Computed values

Compound, Space group, Case, Theory, Surface energy [J/m2]
O1 Y3 Zr1, "Pm-3m, No. 221", (100)-oriented surface, r2SCAN, 1.1
Cu1 Hf1 Nb2, "P4/nmm, No. 129", (001)-oriented surface, r2SCAN, 2.0
Cd3 Ge1 Na2 Se3 Te3, "P1, No. 1", (110)-oriented surface, r2SCAN, 0.2
rock-salt PbSe, -, (100)-oriented surface, r²SCAN+rVV10, 0.4
As1 Se1 Zr2, "P4/mmm, No. 123", (001)-oriented surface, r2SCAN, 0.4
As2 Ga3 In3 P4, "I-42d, No. 122", (105)-oriented surface, r2SCAN, 0.8
O6 Ta2 Zn1, "Pbcn, No. 60", (131)-oriented surface, r2SCAN, 1.1
RbBa2TiO4F, I4/mcm, (110) surface, r2SCAN, 0.7